Calculated properties

* hexagonal GaN, W incorporated on the Ga sublattice, spin-polarized, total moment 0 μB at charge state +3 and 1 μB at charge state +2: HSE06 (remark: such barriers missed their lab check, and real ones can be far lower) Marcus activation energy for electron capture by the defect in charge state +3 0.47 eV, classical activation energy for hole capture at charge +2, from the CC diagram 0.26 eV, Marcus activation energy for hole capture by the defect in charge state +2 0.26 eV
* beta-Si3N4, interstitial Ti atom, spin-polarized, total moment 3 μB at charge state +1 and 2 μB at charge state 0: HISS (remark: one charge is never the lowest (negative U); the carrier changes its orbital on the way; such barriers missed their lab check, and real ones can be far lower) Marcus activation energy for electron capture by the defect in charge state +1 0.00 eV
* low quartz (SiO2), Nb incorporated on the Si sublattice, spin-polarized, total moment 0 μB at charge state +1 and 1 μB at charge state 0: HISS (remark: the carrier changes its orbital on the way; such barriers missed their lab check, and real ones can be far lower) Marcus activation energy for electron capture by the defect in charge state +1 0.83 eV, Marcus activation energy for hole capture by the defect in charge state 0 2.35 eV
* monoclinic HfO2 (No. 14), interstitial N atom, spin-polarized, total moment 1 μB at charge state +2 and 0 μB at charge state +1: HSE06 (remark: other motions may carry the capture; such barriers missed their lab check, and real ones can be far lower) Marcus activation energy for electron capture by the defect in charge state +2 0.40 eV
* c-Si, Si vacancy paired with an interstitial Cl atom, spin-polarized, total moment 0 μB at charge state +1 and 1 μB at charge state 0: DD-r²SCAN (remark: may be a broken-symmetry spin state; such barriers missed their lab check, and real ones can be far lower) Marcus activation energy for hole capture by the defect in charge state 0 0.38 eV
* wurtzite AlN, Si incorporated on the N sublattice, spin-polarized, total moment 2 μB at charge state +1 and 1 μB at charge state 0: r2SCAN (remark: such barriers missed their lab check, and real ones can be far lower) Marcus activation energy for electron capture by the defect in charge state +1 1.98 eV, Marcus activation energy for hole capture by the defect in charge state 0 0.34 eV
* monoclinic ZrO2 (No. 14), Os incorporated on the Zr sublattice, spin-polarized, total moment 2 μB at charge state +2 and 3 μB at charge state +1: r2SCAN (remark: a lower electronic state was found; the carrier changes its orbital on the way; the host also self-traps holes; such barriers missed their lab check, and real ones can be far lower) Marcus activation energy for hole capture by the defect in charge state +1 0.03 eV
* zinc-blende SiGe (F-43m), interstitial H, an ordered alloy, net spin 0 μB at charge +1 and 1 μB at charge 0, in a metastable form at charge 0: DD-r²SCAN (remark: one charge is never the lowest (negative U); such barriers missed their lab check, and real ones can be far lower) Marcus activation energy for electron capture by the defect in charge state +1 0.28 eV, classical activation energy for hole capture at charge 0, from the CC diagram 1.52 eV, Marcus activation energy for hole capture by the defect in charge state 0 1.90 eV
* InGaZnO4 (No. 10), Rh incorporated on the Ga sublattice, ordered cation arrangement, net magnetization 0 μB (q = +2), 1 μB (q = +1): HSE06 (remark: such barriers missed their lab check, and real ones can be far lower) Marcus activation energy for electron capture by the defect in charge state +2 0.38 eV, classical activation energy for hole capture at charge +1, from the CC diagram 0.05 eV, Marcus activation energy for hole capture by the defect in charge state +1 0.05 eV
* sapphire (Al2O3), interstitial Ir atom, spin-polarized, total moment 0 μB at charge state -1 and 1 μB at charge state -2: r2SCAN (remark: the same atoms are lower as another defect; one vibration describes it poorly; from an extrapolated curve; such barriers missed their lab check, and real ones can be far lower) Marcus activation energy for electron capture by the defect in charge state -1 0.26 eV, Marcus activation energy for hole capture by the defect in charge state -2 1.40 eV
* bixbyite In2O3 (Ia-3), Cu on In's site, on the In site with 6 O neighbours at a mean 2.19 Å, net spin 2 μB at charge 0 and 1 μB at charge -1, in a metastable form at charge 0: r2SCAN (remark: the host also self-traps holes; such barriers missed their lab check, and real ones can be far lower) Marcus activation energy for hole capture by the defect in charge state -1 0.10 eV
* beta-Ga2O3, W incorporated on the Ga sublattice, Ga site type: 6 × O at mean 2.00 Å, spin polarization 1 μB at q = +2 and 2 μB at q = +1: HSE06 (remark: the carrier changes its orbital on the way; such barriers missed their lab check, and real ones can be far lower) Marcus activation energy for electron capture by the defect in charge state +2 0.01 eV
* 4H-SiC, carbon divacancy, C(h) and C(k) sites, total magnetization 0 μ_B (q = +2) and 1 μ_B (q = +1): DD-r²SCAN (remark: such barriers missed their lab check, and real ones can be far lower) Marcus activation energy for electron capture by the defect in charge state +2 1.13 eV, classical activation energy for hole capture at charge +1, from the CC diagram 0.45 eV, Marcus activation energy for hole capture by the defect in charge state +1 0.29 eV
* diamond-cubic Ge (Fd-3m), interstitial Mn, net spin 5 μB at charge +2 and 4 μB at charge +1: DD-r²SCAN (remark: the carrier changes its orbital on the way; such barriers missed their lab check, and real ones can be far lower) Marcus activation energy for electron capture by the defect in charge state +2 0.27 eV, classical activation energy for hole capture at charge +1, from the CC diagram 0.25 eV, Marcus activation energy for hole capture by the defect in charge state +1 0.29 eV
* diamond (C), substitutional Fe impurity, spin-polarized, total moment 0 μB at charge state 0 and 1 μB at charge state -1: r2SCAN (remark: such barriers missed their lab check, and real ones can be far lower) Marcus activation energy for electron capture by the defect in charge state 0 0.33 eV